Computed values

r2SCAN with spin–orbit coupling predicts that cadmium beryllium selenide (Cd₃BeSe₄) (P4̄3m) has a ΔSO of 0.36 eV, a valence-band spin splitting of 0.00 meV and an energy separation of the spin-split conduction bands of 0.00 meV. r2SCAN with spin–orbit coupling gives Be₂SeS (I4̄2d) a ΔSO of 0.28 eV, a valence-band spin splitting of 0.00 meV and an energy separation of the spin-split conduction bands of 0.00 meV. r2SCAN with spin–orbit coupling gives francium zinc phosphide (FrZn₄P₃) (P4/mmm) a ΔSO of 0.10 eV, a valence-band spin splitting of 0.00 meV, a VB spin-splitting coefficient α of 0.00 eV Å, an energy separation of the spin-split conduction bands of 0.00 meV and a CB spin-splitting coefficient α of 0.00 eV Å. r2SCAN with spin–orbit coupling gives barium strontium sulfide (Ba₅SrS₆) (C2/m) a ΔSO of 0.13 eV, a valence-band spin splitting of 0.00 meV, a VB spin-splitting coefficient α of 0.00 eV Å, an energy separation of the spin-split conduction bands of 0.00 meV and a CB spin-splitting coefficient α of 0.00 eV Å. r2SCAN with spin–orbit coupling gives Hf2N2Se (P-3m1) a ΔSO of 0.38 eV, a valence-band spin splitting of 0.00 meV, a VB spin-splitting coefficient α of 0.00 eV Å, an energy separation of the spin-split conduction bands of 0.00 meV and a CB spin-splitting coefficient α of 0.00 eV Å. r2SCAN with spin–orbit coupling gives yttrium copper magnesium selenide (YCuMgSe₃) (Cmcm) a ΔSO of 0.19 eV, a valence-band spin splitting of 0.00 meV, a VB spin-splitting coefficient α of 0.00 eV Å, an energy separation of the spin-split conduction bands of 0.00 meV and a CB spin-splitting coefficient α of 0.00 eV Å. r2SCAN with spin–orbit coupling gives rubidium silver zirconium sulfide (RbAg₃ZrS₄) (P4̄3m) a ΔSO of 0.072 eV, a valence-band spin splitting of 0.00 meV and an energy separation of the spin-split conduction bands of 0.00 meV. r2SCAN with spin–orbit coupling gives Cu2InAlSe4 (I-4) a ΔSO of 0.11 eV, a valence-band spin splitting of 1 meV, a VB spin-splitting coefficient α of 0.07 eV Å and an energy separation of the spin-split conduction bands of 0.00 meV. r2SCAN with spin–orbit coupling predicts that indium tin sulfide (In₄SnS₄) (Pa3̄) has a ΔSO of 0.18 eV, a valence-band spin splitting of 0.00 meV, a VB spin-splitting coefficient α of 0.00 eV Å, an energy separation of the spin-split conduction bands of 0.00 meV and a CB spin-splitting coefficient α of 0.00 eV Å. r2SCAN with spin–orbit coupling predicts that the Ti-Pd-Pb compound TiPdPb (F4̄3m) has a ΔSO of 0.12 eV, a valence-band spin splitting of 0.00 meV, an energy separation of the spin-split conduction bands of 48 meV and a CB spin-splitting coefficient α of 0.44 eV Å. r2SCAN with spin–orbit coupling predicts that magnesium hafnium fluoride (MgHfF₆) (Fm3̄m) has a ΔSO of 0.032 eV, a valence-band spin splitting of 0.00 meV, a VB spin-splitting coefficient α of 0.00 eV Å, an energy separation of the spin-split conduction bands of 0.00 meV and a CB spin-splitting coefficient α of 0.00 eV Å. r2SCAN with spin–orbit coupling predicts that Ba3SrCa2S6 (C2/m) has a ΔSO of 0.12 eV, a valence-band spin splitting of 0.00 meV, a VB spin-splitting coefficient α of 0.00 eV Å, an energy separation of the spin-split conduction bands of 0.00 meV and a CB spin-splitting coefficient α of 0.00 eV Å. r2SCAN with spin–orbit coupling gives Hg2GeSe4 (I-4) a ΔSO of 0.30 eV, a valence-band spin splitting of 0.00 meV, a VB spin-splitting coefficient α of 0.07 eV Å, an energy separation of the spin-split conduction bands of 0.00 meV and a CB spin-splitting coefficient α of 0.06 eV Å. r2SCAN with spin–orbit coupling gives cesium thallium iridium fluoride (Cs₂TlIrF₆) (Fm3̄m) a ΔSO of 0.74 eV, a valence-band spin splitting of 0.00 meV, a VB spin-splitting coefficient α of 0.00 eV Å, an energy separation of the spin-split conduction bands of 0.00 meV and a CB spin-splitting coefficient α of 0.00 eV Å. r2SCAN with spin–orbit coupling gives CuInI₃Br (P1) a ΔSO of 0.30 eV, a valence-band spin splitting of 9 meV, a VB spin-splitting coefficient α of 0.19 eV Å, an energy separation of the spin-split conduction bands of 6 meV and a CB spin-splitting coefficient α of 0.30 eV Å. r2SCAN with spin–orbit coupling gives calcium scandium sulfide (CaSc₂S₄) (Fd3̄m) a ΔSO of 0.087 eV, a valence-band spin splitting of 0.00 meV, a VB spin-splitting coefficient α of 0.00 eV Å, an energy separation of the spin-split conduction bands of 0.00 meV and a CB spin-splitting coefficient α of 0.00 eV Å. r2SCAN with spin–orbit coupling predicts that MgCd2Se2S (Cmc21) has a ΔSO of 0.28 eV, a valence-band spin splitting of 0.00 meV and an energy separation of the spin-split conduction bands of 0.00 meV. r2SCAN with spin–orbit coupling gives sodium iron hydride (Na₆FeH₈) (Fm3̄m) a ΔSO of 0.080 eV, a valence-band spin splitting of 0.00 meV, a VB spin-splitting coefficient α of 0.00 eV Å, an energy separation of the spin-split conduction bands of 0.00 meV and a CB spin-splitting coefficient α of 0.00 eV Å. r2SCAN with spin–orbit coupling gives magnesium scandium hafnium sulfide (MgSc₂HfS₆) (R3) a ΔSO of 0.12 eV, a valence-band spin splitting of 0.00 meV, a VB spin-splitting coefficient α of 0.06 eV Å, an energy separation of the spin-split conduction bands of 8 meV and a CB spin-splitting coefficient α of 0.08 eV Å. r2SCAN with spin–orbit coupling gives barium zinc antimonide (Ba₂ZnSb₂) (Ibam) a ΔSO of 0.63 eV, a valence-band spin splitting of 0.00 meV, a VB spin-splitting coefficient α of 0.00 eV Å, an energy separation of the spin-split conduction bands of 0.00 meV and a CB spin-splitting coefficient α of 0.00 eV Å. r2SCAN with spin–orbit coupling predicts that Rb₂Hg₂Te₂Se (C2/m) has a ΔSO of 0.50 eV, a valence-band spin splitting of 0.00 meV, a VB spin-splitting coefficient α of 0.00 eV Å, an energy separation of the spin-split conduction bands of 0.00 meV and a CB spin-splitting coefficient α of 0.00 eV Å. r2SCAN with spin–orbit coupling predicts that K₂Zn₂Te₂S (C2/m) has a ΔSO of 0.58 eV, a valence-band spin splitting of 0.00 meV, a VB spin-splitting coefficient α of 0.00 eV Å, an energy separation of the spin-split conduction bands of 0.00 meV and a CB spin-splitting coefficient α of 0.00 eV Å. r2SCAN with spin–orbit coupling predicts that LiAg3HfTe4 (P-43m) has a ΔSO of 0.30 eV, a valence-band spin splitting of 2 meV, an energy separation of the spin-split conduction bands of 33 meV and a CB spin-splitting coefficient α of 0.41 eV Å. r2SCAN with spin–orbit coupling gives LuSBr (Pmmn) a ΔSO of 0.23 eV, a valence-band spin splitting of 0.00 meV, a VB spin-splitting coefficient α of 0.00 eV Å, an energy separation of the spin-split conduction bands of 0.00 meV and a CB spin-splitting coefficient α of 0.00 eV Å. r2SCAN with spin–orbit coupling gives cesium magnesium cadmium arsenide (CsMgCd₃As₃) (Pmm2) a ΔSO of 0.27 eV, a valence-band spin splitting of 9 meV, a VB spin-splitting coefficient α of 0.21 eV Å, an energy separation of the spin-split conduction bands of 0.00 meV and a CB spin-splitting coefficient α of 0.06 eV Å. r2SCAN with spin–orbit coupling predicts that strontium aluminum tin hydride (SrAlSnH) (P3m1) has a ΔSO of 0.37 eV, a valence-band spin splitting of 0.00 meV, an energy separation of the spin-split conduction bands of 0.00 meV and a CB spin-splitting coefficient α of 0.11 eV Å. r2SCAN with spin–orbit coupling gives sodium lithium lanthanum sulfide (NaLiLa₂S₄) (Imma) a ΔSO of 0.10 eV, a valence-band spin splitting of 0.00 meV, a VB spin-splitting coefficient α of 0.00 eV Å, an energy separation of the spin-split conduction bands of 0.00 meV and a CB spin-splitting coefficient α of 0.00 eV Å. r2SCAN with spin–orbit coupling gives actinium zirconium oxide (Ac₂Zr₂O₇) (Fd3̄m) a ΔSO of 0.081 eV, a valence-band spin splitting of 0.00 meV, a VB spin-splitting coefficient α of 0.00 eV Å, an energy separation of the spin-split conduction bands of 0.00 meV and a CB spin-splitting coefficient α of 0.00 eV Å. r2SCAN with spin–orbit coupling predicts that sulvanite Cu₃VS₄ has a ΔSO of 0.048 eV, a valence-band spin splitting of 0.00 meV and an energy separation of the spin-split conduction bands of 1 meV. r2SCAN with spin–orbit coupling gives rock-salt BaO (Fm-3m) a ΔSO of 0.25 eV, a valence-band spin splitting of 0.00 meV, a VB spin-splitting coefficient α of 0.00 eV Å, an energy separation of the spin-split conduction bands of 0.00 meV and a CB spin-splitting coefficient α of 0.00 eV Å. r2SCAN with spin–orbit coupling predicts that aluminum antimonide (AlSb) (F4̄3m) has a ΔSO of 0.66 eV, a valence-band spin splitting of 0.00 meV and an energy separation of the spin-split conduction bands of 1 meV. r2SCAN with spin–orbit coupling gives Ra3AsBr3 (Pm-3m) a ΔSO of 0.008 eV, a valence-band spin splitting of 0.00 meV, a VB spin-splitting coefficient α of 0.00 eV Å, an energy separation of the spin-split conduction bands of 0.00 meV and a CB spin-splitting coefficient α of 0.00 eV Å.